[Boltzmann equation in r2SCAN+U] Cu2NiSiO5 [C2/m], temperature: 300, grain: 1 (remark: without scattering by spins): Tr(κ_ph)/3 at 300 K from the phonon Boltzmann equation at the r2SCAN+U level = 6.92 W m⁻¹ K⁻¹, κ_lat along the lowest-conductivity axis (T = 300 K, BTE, r²SCAN+U) = 4.31 W m⁻¹ K⁻¹, lattice thermal conductivity anisotropy κ_max/κ_min at 300 K (r2SCAN+U, BTE) = 2.49, mean LTC in 1 nm grains at 300 K from Boltzmann transport calculations using r2SCAN with a Hubbard U correction = 0.927 W m⁻¹ K⁻¹
[Boltzmann equation in r2SCAN] NiWO4 [P2/c] (remark: without scattering by spins): ratio of maximum to minimum directional lattice thermal conductivity at 300 K from the Boltzmann transport equation with the r2SCAN functional = 1.73, lattice thermal conductivity along the least conductive direction at 300 K (BTE, r2SCAN) = 7.06 W m⁻¹ K⁻¹, isotropic average of the lattice thermal conductivity at 300 K at the r2SCAN level = 9.3 W m⁻¹ K⁻¹
[strained cells' levels (r2SCAN, without spin-orbit coupling)] Ga7AlSb8 [F-43m]: hole deformation potential = 2.2 eV
[r2SCAN+rVV10] Dy4Hg5Zn2 [No. 10] (remark: 4f moments left out): magnetic moment = 0.0 μB per atom
[r2SCAN, from the optical spectrum] TiV2Mn [No. 71]: ħω_p (Drude) = 4.82 eV
[GGA-PBEsol] Ba3Sb2P [No. 189], temperature: 300: phonon contribution to the thermal conductivity along c at 300 K (Peierls–Boltzmann equation, GGA-PBEsol) = 1.63 W m⁻¹ K⁻¹
[r2SCAN meta-GGA] CaPtAl [Pnma]: shear elastic modulus = 34 GPa, Young's modulus of elasticity = 91 GPa
[r2SCAN, from the optical spectrum] Ca2CuGe2 [C2/m]: ħω_p (Drude) = 3.30 eV